DFT results

monoclinic Ti3MnO8 [Cm, No. 8] | PET-OMat-S (machine-learned potential) | cell volume per atom: 12.0 Å^3/atom
tetragonal PtAgCu2 [I4/mmm, No. 139], Au atom occupying a Cu lattice site, 1 in 16 | HSE06 | DOS within ~0.4 eV of EF: 0.215 states/eV per atom
double perovskite Ca3TeO6, As atom occupying an O lattice site (site 2 of 3), 1 in 24 | PBEsol | net spin magnetic moment per cell: 1 μB | largest local magnetic moment (spin contribution): 0.378 μB
rhombohedral MnIn2SnO6 [R-3, No. 148], neutral interstitial Cu, 30-atom cell, from the pure elements | N12 (remark: not the ground state; doubtful: it includes the strain energy of another functional's geometry) | formation enthalpy: 2.09 eV
NiAs-type AlP [P63/mmc], C substituting for P, 1 in 18 | r2SCAN | DOS within ~0.4 eV of EF: 0.220 states/eV per atom
rhombohedral PtTe [R-3m, No. 166] | OFR2 | DOS within ~0.4 eV of EF: 0.467 states/eV per atom
tetragonal Sn6SiO8 [I-4m2, No. 119], Pt atom occupying a Sn lattice site, 1 in 12 | HSE12 | theoretical occupied-unoccupied gap: 1.031 eV
orthorhombic MoRu2Ni(100) slab [Imm2, No. 44], 8.1 Å film | vdW-DF2 (remark: doubtful: it includes the strain energy of another functional's geometry) | E_surf: 2.04 J/m²
hexagonal ScAuAl [P-62c, No. 190] | optB88-vdW | DOS within ~0.4 eV of EF: 0.476 states/eV per atom
tetragonal FeIr2Rh(100) slab [I4/mmm, No. 139], 3.8 Å film | PBEsol+DMFT | long-time d-shell moment in the paramagnet (maximum over sites): 2.668 μB | largest instantaneous d-electron local moment: 2.873 μB
Sc8Te [P-62m], neutral C interstitial, 27-atom cell, Te-rich | MS-B86bl (remark: doubtful: it includes the strain energy of another functional's geometry) | formation enthalpy: -1.15 eV
tetragonal CaCo2As2(100) slab [P4/nmm, No. 129], 8.1 Å film | PBEsol | mean nearest-neighbour distance: 2.402 Å | film thickness measured between the outermost atomic centers: 6.636 Å | minimum nearest-neighbour distance: 2.230 Å
triclinic Pb6Te3SeBr4 [P1, No. 1] | PBEsol (remark: doubtful) | hole effective mass mh* harmonically averaged over directions: 0.497 m_e
CaY4Pt5, (101) film, about 10 Å thick ({510} on the underlying cubic axes), with Pd for the outermost Pt | PBEsol | mean nearest-neighbour distance: 2.823 Å | vertical height h between the lowest and highest atoms: 8.963 Å | distance from a substituent to the closest unsubstituted atom of the slab: 2.753 Å
orthorhombic In5GaP2Sb4 [Pmm2, No. 25], Sn atom occupying an In lattice site (site 4 of 5), 1 in 10 | SevenNet-l3i5 (machine-learned potential) | substitution energy: 0.50 eV
hcp Cd, neutral vacancy, 36-atom cell, from the pure elements | MACE-MPA-0 (machine-learned potential) | formation enthalpy: 0.29 eV [experiment: Cd (P63/mmc): vacancy formation energy = 0.41 eV (recommended monovacancy formation enthalpy)]